Calculated properties

According to LAK on r²SCAN geometries, ZnO (P63mc) with F on 6.25% of the O sites (2.6×10²¹ cm⁻³) (periodic array of neutral dopants, at the undoped r2SCAN lattice, no spin-orbit coupling) (remark: not checked against measurements) has a ratio of free-electron concentration to dopant concentration of 1. According to r2SCAN, In2O3:Hf (Ia-3, 6.25% of In sites, [Hf] = 1.9×10²¹ cm⁻³) (uncharged dopants in a regular array, each next to 6 oxygen atoms, r2SCAN lattice as before doping, point symmetry 2 at the dopant, SOC ignored) (remark: not checked against measurements; another form is close in energy, and other methods may prefer it) has a ratio of free-electron concentration to dopant concentration of 1. According to HSE06 on r²SCAN geometries, bulk Si (Fd-3m) containing Bi_Si defects at a site fraction of 1.85% (9.2×10²⁰ cm⁻³) (periodically repeated neutral dopants, lattice constants fixed at the undoped r2SCAN values, no SOC) (remark: not checked against measurements) has a ratio of free-electron concentration to dopant concentration of 1 and a calculated host bandgap before doping of 1.149 eV. At the HSE06 on r²SCAN geometries level, heavily arsenic-doped silicon (Fd-3m, 3.12% of sites substituted, 1.5×10²¹ cm⁻³) (periodically repeated neutral dopants, lattice constants fixed at the undoped r2SCAN values, no SOC) (remark: not checked against measurements) shows a ratio of free-electron concentration to dopant concentration of 1 and a calculated host bandgap before doping of 1.142 eV. At the HSE06 on r²SCAN geometries level, bulk GaAs (F-43m) in which 3.12% of the arsenic sites are occupied by sulfur (impurity density 6.9×10²⁰ cm⁻³) (periodically repeated neutral dopants, lattice constants fixed at the undoped r2SCAN values, no SOC) (remark: not checked against measurements) shows a ratio of free-electron concentration to dopant concentration of 1 and a calculated host bandgap before doping of 1.304 eV. At the TASK on r²SCAN geometries level, Si3Ge (P-4m2) doped with phosphorus to 1.5×10²¹ atoms/cm³ (occupying 12.5% of the Ge sites) (ordered alloy, periodic dopants in charge state q = 0, undoped lattice parameters from r2SCAN, w/o SOC) (remark: not checked against measurements) shows a ratio of free-electron concentration to dopant concentration of 1. According to TASK on r²SCAN geometries, hexagonal ZnO (P63mc) with Y substituting for 6.25% of the Zn atoms (2.6×10²¹ cm⁻³) (periodically repeated neutral dopants, lattice constants fixed at the undoped r2SCAN values, no SOC) (remark: not checked against measurements) has a ratio of free-electron concentration to dopant concentration of 1. According to TASK on r²SCAN geometries, GaN (P63mc) with Sn on 1.39% of the Ga sites (6.1×10²⁰ cm⁻³) (periodic array of neutral dopants, at the undoped r2SCAN lattice, no spin-orbit coupling) (remark: not checked against measurements) has a ratio of free-electron concentration to dopant concentration of 1. At the TASK on r²SCAN geometries level, ZnO (P63mc) with Lu on 6.25% of the Zn sites (2.6×10²¹ cm⁻³) (periodic array of neutral dopants, at the undoped r2SCAN lattice, no spin-orbit coupling) (remark: not checked against measurements) shows a ratio of free-electron concentration to dopant concentration of 1. According to r2SCAN, C2/m β-Ga2O3 with 2.78% F-for-O substitution (1.6×10²¹ dopants per cm³) (neutral dopant in a periodic supercell, site coordinated by 3 Ga (1 tetrahedral), undoped r2SCAN lattice parameters, Cs site symmetry, without SOC) (remark: not checked against measurements; another form is close in energy, and other methods may prefer it) has a ratio of free-electron concentration to dopant concentration of 1. According to r2SCAN, In2O3:H (Ia-3, 4.17% of O sites, [H] = 1.9×10²¹ cm⁻³) (periodically repeated neutral dopants, lattice constants fixed at the undoped r2SCAN values, no SOC) (remark: not checked against measurements) has a ratio of free-electron concentration to dopant concentration of 1. According to r2SCAN, hexagonal ZnO (P63mc) with Lu substituting for 2.78% of the Zn atoms (1.2×10²¹ cm⁻³) (periodically repeated neutral dopants, lattice constants fixed at the undoped r2SCAN values, no SOC) (remark: not checked against measurements) has a ratio of free-electron concentration to dopant concentration of 1. At the r2SCAN level, bulk Ge (Fd-3m) containing As_Ge defects at a site fraction of 1.56% (6.8×10²⁰ cm⁻³) (periodically repeated neutral dopants, lattice constants fixed at the undoped r2SCAN values, no SOC, L-point conduction band edge) (remark: not checked against measurements) shows a ratio of free-electron concentration to dopant concentration of 1. According to r2SCAN, bulk InAs (F-43m) in which 3.7% of the arsenic sites are occupied by sulfur (impurity density 6.6×10²⁰ cm⁻³) (regular array of uncharged dopant atoms, r2SCAN+rVV10-optimized cell of the undoped host, spin-orbit effects omitted) (remark: not checked against measurements) has a ratio of free-electron concentration to dopant concentration of 1. According to HSE06 on r²SCAN geometries, Sn-doped β-Ga2O3 (C2/m, 2.5% of Ga sites substituted, 9.5×10²⁰ cm⁻³) (dopants: neutral and periodic, site neighbors: 6 O, lattice: undoped r2SCAN, SOC: off) (remark: not checked against measurements) has a ratio of free-electron concentration to dopant concentration of 1 and a calculated host bandgap before doping of 4.151 eV. According to r2SCAN, Ta-substituted SnO2 (P42/mnm, 3.12% of the Sn sublattice, dopant concentration 8.6×10²⁰ cm⁻³) (periodically repeated neutral dopants, lattice constants fixed at the undoped r2SCAN values, no SOC) (remark: not checked against measurements) has a ratio of free-electron concentration to dopant concentration of 1.